## YPaGe2O8 [I-4m2, tetragonal]
DFT-r2SCAN results
Y 4d orbital occupancy per atom: 1.1
occupied Y 4d band center relative to the valence band maximum: -2.36 eV
Pa 6d orbital occupancy per atom: 1.5
occupied Pa 6d band center relative to the valence band maximum: -3.03 eV
Pa 5f orbital occupancy per atom: 1.4
occupied Pa 5f band center relative to the valence band maximum: -1.76 eV

## C7H10Al3FNO12P3 [P-1, triclinic]
r2SCAN+rVV10 results
C 2p orbital occupancy per atom: 2.9
occupied C 2p band center relative to the valence band maximum: -4.18 eV
P 3p orbital occupancy per atom: 1.1
occupied P 3p band center relative to the valence band maximum: -5.23 eV
O 2p orbital occupancy per atom: 5.1
occupied O 2p band center relative to the valence band maximum: -2.80 eV

## GdNi5 [P6/mmm]
DFT-r2SCAN results
Gd 5d orbital occupancy per atom: 2.4
gadolinium 5d band centre (filled states only, Fermi level at zero): -2.90 eV
Gd 4f orbital occupancy per atom: 7.1
gadolinium 4f band centre (filled states only, Fermi level at zero): -4.73 eV
Ni 3d orbital occupancy per atom: 8.8
nickel 3d band centre (filled states only, Fermi level at zero): -2.00 eV

## YPdGe3 [P2/m]
DFT-r2SCAN results
Y 4d orbital occupancy per atom: 2.1
yttrium 4d band centre (filled states only, Fermi level at zero): -2.62 eV
Pd 4d orbital occupancy per atom: 9.2
palladium 4d band centre (filled states only, Fermi level at zero): -4.19 eV
Ge 4s orbital occupancy per atom: 1.4
germanium 4s band centre (filled states only, Fermi level at zero): -9.01 eV

## La6Pt2Se3S [C2/m, monoclinic]
r2SCAN+rVV10 results
La 5d orbital occupancy per atom: 2.0
lanthanum 5d band centre (filled states only, Fermi level at zero): -2.97 eV
La 4f orbital occupancy per atom: 0.2
lanthanum 4f band centre (filled states only, Fermi level at zero): -2.77 eV
Pt 5d orbital occupancy per atom: 8.9
platinum 5d band centre (filled states only, Fermi level at zero): -3.74 eV

## Tl2SrNb6Cl18 [R-3]
DFT-r2SCAN results
Tl 6s orbital occupancy per atom: 2.0
occupied Tl 6s band center relative to the valence band maximum: -5.21 eV
Tl 6p orbital occupancy per atom: 0.6
Nb 4d orbital occupancy per atom: 3.8
occupied Nb 4d band center relative to the valence band maximum: -3.18 eV
Cl 3p orbital occupancy per atom: 5.4

## LaYAu2Ga2 [P-3m1, trigonal]
DFT-r2SCAN results
Au 5d orbital occupancy per atom: 9.5
gold 5d band centre (filled states only, Fermi level at zero): -5.03 eV
Ga 4s orbital occupancy per atom: 1.3
gallium 4s band centre (filled states only, Fermi level at zero): -6.45 eV
Ga 4p orbital occupancy per atom: 2.5
gallium 4p band centre (filled states only, Fermi level at zero): -2.26 eV

## C6H8N4O2 [P21/c, monoclinic]
r2SCAN+rVV10 results
C 2p orbital occupancy per atom: 2.3
occupied C 2p band center relative to the valence band maximum: -6.71 eV
H 1s orbital occupancy per atom: 0.5
occupied H 1s band center relative to the valence band maximum: -8.44 eV
O 2p orbital occupancy per atom: 4.6
occupied O 2p band center relative to the valence band maximum: -4.46 eV

## Ba2MgCu3As4 [P-4m2, tetragonal]
DFT-r2SCAN results
Ba 5p orbital occupancy per atom: 6.0
barium 5p band centre (filled states only, Fermi level at zero): -13.46 eV
Cu 3d orbital occupancy per atom: 9.8
copper 3d band centre (filled states only, Fermi level at zero): -2.83 eV
As 4s orbital occupancy per atom: 1.8
arsenic 4s band centre (filled states only, Fermi level at zero): -10.82 eV

## ScAl7N8 [Cm, monoclinic]
DFT-r2SCAN results
Sc 3d orbital occupancy per atom: 1.4
occupied Sc 3d band center relative to the valence band maximum: -1.81 eV
Al 3p orbital occupancy per atom: 0.8
occupied Al 3p band center relative to the valence band maximum: -2.80 eV
N 2p orbital occupancy per atom: 4.6
occupied N 2p band center relative to the valence band maximum: -2.03 eV

## Cs2RbSnSb2 [Ibam]
r2SCAN+rVV10 results
Cs 5p orbital occupancy per atom: 6.0
cesium 5p band centre (filled states only, Fermi level at zero): -10.45 eV
Rb 4p orbital occupancy per atom: 6.0
rubidium 4p band centre (filled states only, Fermi level at zero): -12.95 eV
Sn 5s orbital occupancy per atom: 1.7
tin 5s band centre (filled states only, Fermi level at zero): -7.16 eV

## K4MnO4 [P-1, triclinic]
r2SCAN+U results
K 3p orbital occupancy per atom: 5.9
occupied K 3p band center relative to the valence band maximum: -14.02 eV
Mn 3d orbital occupancy per atom: 4.9
occupied Mn 3d band center relative to the valence band maximum: -4.08 eV
O 2p orbital occupancy per atom: 5.1
occupied O 2p band center relative to the valence band maximum: -2.91 eV